First-principles data

With r²SCAN, we obtain for a Zn atom (bonded to 4 O; 3.10 Å from the defect) at an O vacancy holding two H (charge +2; as one H on metal and a hydroxyl; the missing O was bonded to 2 In and 2 Zn; nearest metals Zn at 1.8 Å, Zn at 2.3 Å, In at 2.5 Å, In at 2.6 Å and Zn at 2.8 Å) in amorphous In-Zn oxide (In:Zn = 1:3) (remark: not checked against measurements; a learned potential made the glass; without the cell's charged background, about 0.2 eV higher per unit of positive charge; with the core hole its sign may differ) an initial-state contribution to the Zn 1s binding energy shift from the average over Zn atoms in the defect-free film of 0.06 eV and a Zn 1s BE shift (initial state only, same atom, defective minus pristine) of -0.09 eV. Calculations on a Zn atom (bonded to 4 O; 3.27 Å from the defect) at interstitial H (charge +1; as a hydroxyl; nearest metals In at 2.6 Å, Ga at 2.7 Å, Zn at 2.7 Å, Zn at 2.8 Å and Ga at 3.0 Å) in InGaZnO4 in the amorphous state with r²SCAN (remark: not checked against measurements; a learned potential made the glass; without the cell's charged background, about 0.2 eV higher per unit of positive charge; with the core hole its sign may differ) yield an initial-state contribution to the Zn 1s binding energy shift from the average over Zn atoms in the defect-free film of 0.00 eV and a Zn 1s BE shift (initial state only, same atom, defective minus pristine) of 0.07 eV. With r²SCAN, we obtain for a Zn atom (bonded to 4 O; to 5 O without the defect; 2.19 Å from the defect) at an O vacancy holding one H (charge +1; as H on metal; the missing O was bonded to 3 In and 1 Zn; nearest metals In at 2.0 Å, In at 2.2 Å, Zn at 2.2 Å, In at 2.7 Å and In at 3.5 Å) in In-Ga-Zn oxide (amorphous, 5:1:3 metal atomic ratio) (remark: not checked against measurements; a learned potential made the glass; without the cell's charged background, about 0.2 eV higher per unit of positive charge; with the core hole its sign may differ) an initial-state contribution to the Zn 1s binding energy shift from the average over Zn atoms in the defect-free film of 0.21 eV and a Zn 1s BE shift (initial state only, same atom, defective minus pristine) of 0.32 eV. Calculations on a Zn atom (bonded to 4 O; 3.60 Å from the defect) at an O vacancy (charge 0; the missing O was bonded to 1 In, 1 Ga and 2 Zn; nearest metals Ga at 1.7 Å, Zn at 1.8 Å, Zn at 1.9 Å, In at 2.6 Å and Ga at 3.3 Å) in amorphous In-Ga-Zn oxide (In:Ga:Zn = 3:1:2) with r²SCAN (remark: not checked against measurements; a learned potential made the glass; with the core hole its sign may differ) yield an initial-state contribution to the Zn 1s binding energy shift from the average over Zn atoms in the defect-free film of -0.20 eV and a Zn 1s BE shift (initial state only, same atom, defective minus pristine) of 0.06 eV. With r²SCAN, we obtain for a Zn atom (bonded to 4 O; 3.38 Å from the defect) at an O vacancy (charge +2; the missing O was bonded to 2 In, 1 Ga and 1 Zn; nearest metals In at 2.4 Å, In at 2.5 Å, Zn at 2.6 Å, Ga at 2.8 Å and Zn at 2.9 Å) in In-Ga-Zn oxide (amorphous, 2:1:3 metal atomic ratio) (remark: not checked against measurements; a learned potential made the glass; without the cell's charged background, about 0.2 eV higher per unit of positive charge; with the core hole its sign may differ) an initial-state contribution to the Zn 1s binding energy shift from the average over Zn atoms in the defect-free film of 0.03 eV and a Zn 1s BE shift (initial state only, same atom, defective minus pristine) of 0.01 eV. Calculations on a Zn atom (neighbours O at 1.95, 2.07, 2.28 and 2.48 Å; H at 1.59 Å; nearest metal Zn at 3.13 Å; 1.59 Å from the defect) at interstitial H (charge -1; as H on metal; nearest metals Zn at 1.6 Å, Ga at 2.6 Å, Zn at 2.6 Å, Zn at 3.0 Å and Ga at 3.1 Å) in amorphous gallium-zinc oxide (1:1 Ga:Zn) with r²SCAN (remark: not checked against measurements; a learned potential made the glass; usually not the lowest form at this charge; without the cell's charged background, about 0.2 eV higher per unit of positive charge; with the core hole its sign may differ) yield an initial-state contribution to the Zn 1s binding energy shift from the average over Zn atoms in the defect-free film of 0.01 eV and a Zn 1s BE shift (initial state only, same atom, defective minus pristine) of -0.29 eV. Calculations on a Zn atom (bonded to 5 O; 3.78 Å from the defect) at an O vacancy (charge 0; the missing O was bonded to 1 In, 1 Ga and 2 Zn; nearest metals Ga at 1.7 Å, Zn at 1.7 Å, Zn at 1.9 Å, In at 2.8 Å and Ga at 3.5 Å) in In-Ga-Zn oxide (amorphous, 1:3:6 metal atomic ratio) with r²SCAN (remark: not checked against measurements; a learned potential made the glass; with the core hole its sign may differ) yield an initial-state contribution to the Zn 1s binding energy shift from the average over Zn atoms in the defect-free film of -0.16 eV and a Zn 1s BE shift (initial state only, same atom, defective minus pristine) of -0.08 eV. With r²SCAN, we obtain for a Zn atom (bonded to 4 O; to 5 O without the defect; 2.42 Å from the defect) at interstitial H (charge -1; as a hydroxyl; nearest metals Zn at 2.4 Å, Zn at 2.4 Å, Zn at 2.5 Å, Ga at 2.8 Å and In at 3.0 Å) in In-Ga-Zn oxide (amorphous, 1:1:2 metal atomic ratio) (remark: not checked against measurements; a learned potential made the glass; it may ionize in a larger cell; metals trap two of the electrons, and in HSE06 such forms are almost never as stable as charge +1; without the cell's charged background, about 0.2 eV higher per unit of positive charge; with the core hole its sign may differ) an initial-state contribution to the Zn 1s binding energy shift from the average over Zn atoms in the defect-free film of 0.52 eV and a Zn 1s BE shift (initial state only, same atom, defective minus pristine) of 0.34 eV. With r²SCAN, we obtain for a Zn atom (bonded to 4 O; 3.28 Å from the defect) at an O vacancy holding one H (charge +1; as H on metal; the missing O was bonded to 2 In and 2 Zn; nearest metals Zn at 2.0 Å, In at 2.2 Å, In at 2.2 Å, Zn at 2.5 Å and Zn at 3.5 Å) in In-Ga-Zn oxide (amorphous, 2:1:1 metal atomic ratio) (remark: not checked against measurements; a learned potential made the glass; without the cell's charged background, about 0.2 eV higher per unit of positive charge; with the core hole its sign may differ) an initial-state contribution to the Zn 1s binding energy shift from the average over Zn atoms in the defect-free film of -0.06 eV and a Zn 1s BE shift (initial state only, same atom, defective minus pristine) of 0.07 eV. Calculations on a Zn atom (bonded to 4 O; to 5 O without the defect; 3.84 Å from the defect) at an O vacancy (charge 0; the missing O was bonded to 1 In and 2 Ga; nearest metals Ga at 1.6 Å, Ga at 1.6 Å, In at 2.7 Å, Ga at 3.2 Å and Zn at 3.3 Å) in In-Ga-Zn oxide (amorphous, 2:1:2 metal atomic ratio) with r²SCAN (remark: not checked against measurements; a learned potential made the glass; with the core hole its sign may differ) yield an initial-state contribution to the Zn 1s binding energy shift from the average over Zn atoms in the defect-free film of -0.23 eV and a Zn 1s BE shift (initial state only, same atom, defective minus pristine) of 0.08 eV. With r²SCAN, we obtain for a Zn atom (bonded to 3 O; to 4 O without the defect; 3.56 Å from the defect) at an O vacancy holding one H (charge -1; as H on metal; the missing O was bonded to 4 Zn; nearest metals Zn at 1.8 Å, Zn at 1.9 Å, Zn at 2.1 Å, Zn at 2.7 Å and Zn at 3.1 Å) in amorphous indium-zinc oxide (1:5 In:Zn) (remark: not checked against measurements; a learned potential made the glass; it may ionize in a larger cell; metals trap two of the electrons, and in HSE06 such forms are almost never as stable as charge +1; without the cell's charged background, about 0.2 eV higher per unit of positive charge; with the core hole its sign may differ) an initial-state contribution to the Zn 1s binding energy shift from the average over Zn atoms in the defect-free film of 0.61 eV and a Zn 1s BE shift (initial state only, same atom, defective minus pristine) of 0.24 eV.